First-principles data

Q: What does r²SCAN+rVV10 give for hydrogen at an interstitial site (H<sub>i</sub>) in Ba2 P3 Zn2 (space group C2/m) (remark: in a cell of 28 atoms)?
A: The volume change on inserting one H atom is 4.1 Å3.

Q: What does r²SCAN+rVV10 give for a (10-17)-oriented surface of Na1 Se2 Y1 (space group R-3m)?
A: The surface energy is 0.60 J m-2.